ZnO, Cu–Al defect pair (Cu_{Zn}–Al_{Zn}), in its lowest form at each charge by HSE06 (remark: not checked against measurements) -> lowest principal value of the elastic dipole (positive if it expands the crystal) (charge 0) -2.8 eV, middle principal value of the elastic dipole (positive if it expands the crystal) (charge 0) -1.5 eV, highest principal value of the elastic dipole (positive if it expands the crystal) (charge 0) -0.7 eV
GaN, Be–Li defect pair (Be_{i}–Li_{Ga}), in its lowest form at each charge by DD-r2SCAN (remark: not checked against measurements) -> lowest principal value of the elastic dipole (positive if it expands the crystal) (charge +1, Fermi level at the valence band top) -1.0 eV, middle principal value of the elastic dipole (positive if it expands the crystal) (charge +1, Fermi level at the valence band top) 1.4 eV, highest principal value of the elastic dipole (positive if it expands the crystal) (charge +1, Fermi level at the valence band top) 9.3 eV
anatase TiO2 in I41/amd, Al on Ti's site next to Y on Ti's site, in its lowest form at each charge by r2SCAN (remark: not checked against measurements) -> lowest principal value of the elastic dipole (positive if it expands the crystal) (charge 0) 10.7 eV, middle principal value of the elastic dipole (positive if it expands the crystal) (charge 0) 17.8 eV, highest principal value of the elastic dipole (positive if it expands the crystal) (charge 0) 19.5 eV
monoclinic HfO2, W–Ba defect pair (W_{Hf}–Ba_{Hf}), in its lowest form at each charge by r2SCAN (remark: not checked against measurements) -> lowest principal value of the elastic dipole (positive if it expands the crystal) (charge 0) 11.2 eV, middle principal value of the elastic dipole (positive if it expands the crystal) (charge 0) 22.7 eV, highest principal value of the elastic dipole (positive if it expands the crystal) (charge 0) 33.5 eV
3C-SiC in #216, N–Al defect pair (N_{C}–Al_{Si}), in its lowest form at each charge by r2SCAN (remark: not checked against measurements) -> lowest principal value of the elastic dipole (positive if it expands the crystal) (charge 0) 0.6 eV, middle principal value of the elastic dipole (positive if it expands the crystal) (charge 0) 0.6 eV, highest principal value of the elastic dipole (positive if it expands the crystal) (charge 0) 0.9 eV
Ge, F–vacancy defect pair (F_{i}–V_{Ge}), in its lowest form at each charge by r2SCAN (remark: the spin is unsure) -> lowest principal value of the elastic dipole (positive if it expands the crystal) (charge -1, Fermi level at the valence band top) -5.4 eV, middle principal value of the elastic dipole (positive if it expands the crystal) (charge -1, Fermi level at the valence band top) -3.5 eV, highest principal value of the elastic dipole (positive if it expands the crystal) (charge -1, Fermi level at the valence band top) 6.3 eV
GaAs, vacancy–Si defect pair (V_{As}–Si_{As}), in its lowest form at each charge by HSE06 -> lowest principal value of the elastic dipole (positive if it expands the crystal) (charge +2, Fermi level at the valence band top) 8.9 eV, middle principal value of the elastic dipole (positive if it expands the crystal) (charge +2, Fermi level at the valence band top) 10.1 eV, highest principal value of the elastic dipole (positive if it expands the crystal) (charge +2, Fermi level at the valence band top) 10.5 eV
MgO in Fm-3m, Ga on Mg's site next to Li on Mg's site, in its lowest form at each charge by HSEsol (remark: the pair may not be bound; not checked against measurements) -> lowest principal value of the elastic dipole (positive if it expands the crystal) (charge -2, Fermi level at the valence band top) 16.2 eV, middle principal value of the elastic dipole (positive if it expands the crystal) (charge -2, Fermi level at the valence band top) 17.1 eV, highest principal value of the elastic dipole (positive if it expands the crystal) (charge -2, Fermi level at the valence band top) 17.8 eV
alpha-Al2O3 in #167, Mg–Cl defect pair (Mg_{Al}–Cl_{O}), in its lowest form at each charge by DD-r2SCAN (remark: not checked against measurements) -> lowest principal value of the elastic dipole (positive if it expands the crystal) (charge 0) 17.5 eV, middle principal value of the elastic dipole (positive if it expands the crystal) (charge 0) 26.2 eV, highest principal value of the elastic dipole (positive if it expands the crystal) (charge 0) 33.8 eV
alpha-quartz SiO2 in P3221, As on Si's site next to a vacancy of Si, in its lowest form at each charge by HSE06 (remark: depends on the cell's size; the supercell may bias an open shell's anisotropy; not checked against measurements) -> lowest principal value of the elastic dipole (positive if it expands the crystal) (charge +1, Fermi level at the valence band top) -29.5 eV, middle principal value of the elastic dipole (positive if it expands the crystal) (charge +1, Fermi level at the valence band top) -1.7 eV, highest principal value of the elastic dipole (positive if it expands the crystal) (charge +1, Fermi level at the valence band top) 9.0 eV
zircon-type ZrSiO4, Cu at an interstitial site (Cu_{i}), in the lowest form on its migration path by PBEsol (remark: the supercell may bias an open shell's anisotropy; not checked against measurements) -> lowest principal value of the elastic dipole (positive if it expands the crystal) (charge +2, Fermi level at the valence band top) 6.8 eV, middle principal value of the elastic dipole (positive if it expands the crystal) (charge +2, Fermi level at the valence band top) 10.2 eV, highest principal value of the elastic dipole (positive if it expands the crystal) (charge +2, Fermi level at the valence band top) 13.4 eV
wurtzite BeO in #186, Mo at an interstitial site (Mo_{i}), in the lowest form on its migration path by r2SCAN (remark: the supercell may bias an open shell's anisotropy; not checked against measurements) -> lowest principal value of the elastic dipole (positive if it expands the crystal) (charge +2, Fermi level at the valence band top) 22.6 eV, middle principal value of the elastic dipole (positive if it expands the crystal) (charge +2, Fermi level at the valence band top) 25.0 eV, highest principal value of the elastic dipole (positive if it expands the crystal) (charge +2, Fermi level at the valence band top) 53.7 eV
θ-CuAl2 in #140, Cu-site Y (Y_{Cu}) by RPBE (remark: not checked against measurements) -> lowest principal value of the elastic dipole (positive if it expands the crystal) 12.0 eV, middle principal value of the elastic dipole (positive if it expands the crystal) 14.3 eV, highest principal value of the elastic dipole (positive if it expands the crystal) 24.4 eV
sinoite (Si2N2O), Si-site Sc (Sc_{Si}), in its lowest form at each charge by HSE06 (remark: the supercell may bias an open shell's anisotropy; not checked against measurements) -> lowest principal value of the elastic dipole (positive if it expands the crystal) (charge +1, Fermi level at the valence band top) 1.9 eV, middle principal value of the elastic dipole (positive if it expands the crystal) (charge +1, Fermi level at the valence band top) 12.9 eV, highest principal value of the elastic dipole (positive if it expands the crystal) (charge +1, Fermi level at the valence band top) 14.2 eV
hafnon (HfSiO4), vacancy–Si defect pair (V_{Hf}–Si_{Hf}), in its lowest form at each charge by DD-r2SCAN (remark: the supercell may bias an open shell's anisotropy; not checked against measurements) -> lowest principal value of the elastic dipole (positive if it expands the crystal) (charge -1, Fermi level at the valence band top) -0.7 eV, middle principal value of the elastic dipole (positive if it expands the crystal) (charge -1, Fermi level at the valence band top) 9.8 eV, highest principal value of the elastic dipole (positive if it expands the crystal) (charge -1, Fermi level at the valence band top) 22.0 eV
ordered Hf0.5Zr0.5O2 in #7, Si–La defect pair (Si_{Hf}–La_{Zr}), an ordered alloy, in its lowest form at each charge by HSE06 (remark: not checked against measurements) -> lowest principal value of the elastic dipole (positive if it expands the crystal) (charge -1, Fermi level at the valence band top) 16.0 eV, middle principal value of the elastic dipole (positive if it expands the crystal) (charge -1, Fermi level at the valence band top) 20.8 eV, highest principal value of the elastic dipole (positive if it expands the crystal) (charge -1, Fermi level at the valence band top) 25.6 eV
rutile SnO2 in P42/mnm, Al on Sn's site next to Zn on Sn's site, in its lowest form at each charge by DD-r2SCAN (remark: the pair may not be bound; not checked against measurements) -> lowest principal value of the elastic dipole (positive if it expands the crystal) (charge -3, Fermi level at the valence band top) -10.4 eV, middle principal value of the elastic dipole (positive if it expands the crystal) (charge -3, Fermi level at the valence band top) -5.1 eV, highest principal value of the elastic dipole (positive if it expands the crystal) (charge -3, Fermi level at the valence band top) -2.8 eV
baddeleyite (ZrO2), vacancy–Ca defect pair (V_{O}–Ca_{Zr}), in its lowest form at each charge by HSE06 (remark: not checked against measurements) -> lowest principal value of the elastic dipole (positive if it expands the crystal) (charge 0) 5.1 eV, middle principal value of the elastic dipole (positive if it expands the crystal) (charge 0) 6.6 eV, highest principal value of the elastic dipole (positive if it expands the crystal) (charge 0) 7.0 eV
CaF2 in Fm-3m, Y on Ca's site next to interstitial F, in its lowest form at each charge by DD-r2SCAN (remark: not checked against measurements) -> lowest principal value of the elastic dipole (positive if it expands the crystal) (charge 0) 1.8 eV, middle principal value of the elastic dipole (positive if it expands the crystal) (charge 0) 2.1 eV, highest principal value of the elastic dipole (positive if it expands the crystal) (charge 0) 2.1 eV
AlN, Zn–Y defect pair (Zn_{Al}–Y_{Al}), in its lowest form at each charge by r2SCAN (remark: not checked against measurements) -> lowest principal value of the elastic dipole (positive if it expands the crystal) (charge 0) 13.7 eV, middle principal value of the elastic dipole (positive if it expands the crystal) (charge 0) 23.4 eV, highest principal value of the elastic dipole (positive if it expands the crystal) (charge 0) 24.1 eV
rhombohedral perovskite LaAlO3, Al-site Hf (Hf_{Al}), in its lowest form at each charge by HSE06 (remark: rough, as the host's stress is far from linear; not checked against measurements) -> lowest principal value of the elastic dipole (positive if it expands the crystal) (charge +1, Fermi level at the valence band top) 18.7 eV, middle principal value of the elastic dipole (positive if it expands the crystal) (charge +1, Fermi level at the valence band top) 20.7 eV, highest principal value of the elastic dipole (positive if it expands the crystal) (charge +1, Fermi level at the valence band top) 20.7 eV
argutite (GeO2), N–N defect pair (N_{O}–N_{O}), in its lowest form at each charge by r2SCAN (remark: the supercell may bias an open shell's anisotropy; not checked against measurements) -> lowest principal value of the elastic dipole (positive if it expands the crystal) (charge 0) 5.2 eV, middle principal value of the elastic dipole (positive if it expands the crystal) (charge 0) 6.7 eV, highest principal value of the elastic dipole (positive if it expands the crystal) (charge 0) 8.3 eV
AlAs, vacancy–La defect pair (V_{Al}–La_{Al}), in the lowest form on its migration path by PBEsol (remark: not checked against measurements) -> lowest principal value of the elastic dipole (positive if it expands the crystal) (charge -3, Fermi level at the valence band top) -7.5 eV, middle principal value of the elastic dipole (positive if it expands the crystal) (charge -3, Fermi level at the valence band top) 4.6 eV, highest principal value of the elastic dipole (positive if it expands the crystal) (charge -3, Fermi level at the valence band top) 5.4 eV
CuAu-type In0.5Ga0.5As, H–S defect pair (H_{i}–S_{As}), an ordered alloy, in its lowest form at each charge by HSE06 (remark: the pair may not be bound; not checked against measurements) -> lowest principal value of the elastic dipole (positive if it expands the crystal) (charge +2, Fermi level at the valence band top) 1.2 eV, middle principal value of the elastic dipole (positive if it expands the crystal) (charge +2, Fermi level at the valence band top) 5.6 eV, highest principal value of the elastic dipole (positive if it expands the crystal) (charge +2, Fermi level at the valence band top) 11.0 eV